{"compound": "Y3InO", "space_group": "P63/mmc", "method": "r2SCAN", "colour CIELAB (L*)": 72, "colour CIELAB (a*)": -1, "colour CIELAB (b*)": 3, "colour CIELAB (C*)": 3}
{"compound": "FeCoGaAl", "space_group": "I-4m2", "method": "r2SCAN", "mean Bader basin volume (Fe) [Å³]": 14.3, "mean Bader basin volume (Co) [Å³]": 15.0, "mean Bader basin volume (Ga) [Å³]": 12.8, "mean Bader basin volume (Al) [Å³]": 6.0}
{"compound": "Cs4Ta2S11", "space_group": "Pca21", "method": "r2SCAN+rVV10 shifted to the HSE06 gap", "refractive index at 589 nm (along a)": 2.28, "refractive index at 589 nm (along b)": 2.31, "refractive index at 589 nm (along c)": 2.36}
{"compound": "La4ZrP5", "space_group": "#79", "method": "r2SCAN+rVV10", "remark": "metallic, and in good metals electrons carry most of the heat", "bulk over shear modulus": 1.59, "longitudinal sound speed [km/s]": 5.37, "transverse sound speed [km/s]": 3.14, "mean sound speed [km/s]": 3.49, "Debye temperature [K]": 353, "minimum lattice thermal conductivity [W/(m K)]": 0.75}
{"compound": "Ca3RhBi3", "space_group": "#12", "method": "r2SCAN+rVV10", "formation energy [eV/atom]": -0.8}
{"compound": "EuSi2", "space_group": "#191", "method": "r2SCAN", "density [g/cm³]": 5.66, "observed": "EuSi2 (I41/amd): density 5.52 g/cm³"}
{"compound": "Sr2PdPt2", "space_group": "#71", "method": "r2SCAN", "mean Bader charge (Sr) [e]": 1.37, "mean Bader charge (Pd) [e]": -0.60, "mean Bader charge (Pt) [e]": -1.07}
{"compound": "NH4FeBr3", "space_group": "#1", "method": "r2SCAN+U+rVV10", "elastic constant (C24) [GPa]": 0.0, "elastic constant (C25) [GPa]": -0.5, "elastic constant (C26) [GPa]": 3.0, "elastic constant (C34) [GPa]": 0.7, "elastic constant (C35) [GPa]": 0.7, "elastic constant (C36) [GPa]": 0.1}
{"compound": "InCrF4", "space_group": "C2/m", "method": "r2SCAN+U+rVV10", "electron effective mass [m_e]": 7.40}
{"compound": "Sr8CuGa2", "space_group": "C2/m", "method": "r2SCAN", "states at the Fermi level [per eV per atom]": 0.57}
{"compound": "Li2YCl5", "space_group": "Cmcm", "method": "r2SCAN+rVV10", "hole mass (along c) [m_e]": 0.75, "hole mass (along b) [m_e]": 2.6, "hole mass (along a) [m_e]": 12}
{"compound": "Hf3N4", "space_group": "#12", "method": "r2SCAN", "elastic constant (C44) [GPa]": 128, "elastic constant (C55) [GPa]": 127, "elastic constant (C66) [GPa]": 105, "elastic constant (C15) [GPa]": -9.7, "elastic constant (C25) [GPa]": -7.6, "elastic constant (C35) [GPa]": -1.1}
{"compound": "Ba2SnTe4", "space_group": "P21/m", "system": "119Sn Mössbauer spectrum", "method": "r2SCAN+rVV10", "isomer shift against CaSnO3 or SnO2 (Sn) [mm/s]": 1.73, "quadrupole splitting (Sn) [mm/s]": -0.20, "field gradient Vzz (Sn) [×10²¹ V/m²]": 2.37, "field gradient's asymmetry (Sn)": 0.11}
{"compound": "FrNa2Be6(BO3)5", "space_group": "C2", "method": "r2SCAN", "formation energy [eV/atom]": -2.7}
{"compound": "Ti5TaNb2", "space_group": "#8", "method": "r2SCAN", "computed band gap [eV]": 0.0}
{"compound": "TaV", "space_group": "P63/mmc", "method": "r2SCAN", "reflectance (450 nm) [%]": 65, "reflectance (550 nm) [%]": 64, "reflectance (633 nm) [%]": 61, "reflectance (650 nm) [%]": 61}
{"compound": "In2SnSe4", "space_group": "P-42m", "method": "r2SCAN+rVV10", "hole mass (in the ab plane) [m_e]": 0.79, "hole mass (along c) [m_e]": 0.63}
{"compound": "LaInBi2", "space_group": "#123", "method": "r2SCAN+rVV10", "bulk modulus [GPa]": 55}
{"compound": "TaGe", "space_group": "P213", "method": "r2SCAN", "nearest neighbours (Ta–Ge) [Å]": 2.59}
{"compound": "Co4Rh5", "space_group": "#139", "method": "r2SCAN", "plasma frequency [eV]": 5.69, "rms Fermi velocity [×10⁵ m/s]": 4.43, "resistivity times mean free path [×10⁻¹⁶ Ω m²]": 7.74, "lowest plasma frequency [eV]": 5.42, "highest plasma frequency [eV]": 6.19, "resistivity times mean free path along best axis [×10⁻¹⁶ Ω m²]": 6.33}
{"compound": "BiSnBS4", "space_group": "#4", "method": "r2SCAN+rVV10 shifted to the HSE06 gap", "computed onset above band gap [eV]": 0.49, "onset of direct absorption at 10 per μm [eV]": 2.91, "direct absorption at 589 nm [per μm]": 0.00, "efficiency of an ideal solar cell 0.5 μm thick by direct absorption [%]": 10.3}
{"compound": "Ca2Ag4Al5", "space_group": "Immm", "method": "r2SCAN", "width of hyperbolic range [eV]": 0.00, "mean interband ε2 from 800 to 2500 nm": 45}
{"compound": "YCo2Ga2", "space_group": "#129", "method": "r2SCAN", "largest spin moment within a sphere [μB]": 1.13}
{"compound": "MgCoF4", "space_group": "#121", "method": "r2SCAN+U", "mean Bader basin volume (Mg) [Å³]": 4.8, "mean Bader basin volume (Co) [Å³]": 9.2, "mean Bader basin volume (F) [Å³]": 12.5}